Compound; System; Functional; Remark; Length of the new Zr-O bond in the product [Å]
hydroxylated wurtzite-structure ZnO(101̄0) slab with 3.0 on-top OH, 3.0 bridging OH and 3.0 H₂O per nm²; reaction O-H* + ZrCp(NMe2)3 → O-Zr(C5H5)(NMe2)2* + HNMe2 (first ligand exchange), A = 1.34 nm² per surface cell; r2SCAN+rVV10; -; 2.14
α-cristobalite SiO₂(101) with a single-silanol density of 4.9 nm⁻²; "reaction Zn-O-H* + ZrCl4 → Zn-O-ZrCl3* + HCl (next cycle's ligand exchange; following O-H* + ZnMe2 → O-ZnMe* + CH4 and then O-ZnMe* + H2O → O-Zn(OH)* + CH4; the grafted Zn is bonded to one O and one OH of the surface), in-plane supercell area of 1.63 nm²"; r2SCAN+rVV10; -; 1.83
amorphous InGaZnO₄ with a surface OH density of 6.9 nm⁻²; reaction O-H* + Zr(NEtMe)4 → O-Zr(NEtMe)3* + HNEtMe (first ligand exchange), in-plane supercell area of 1.16 nm²; r2SCAN+rVV10; "one patch of a glass that a learned potential made; the path is probably at a poor site"; 2.09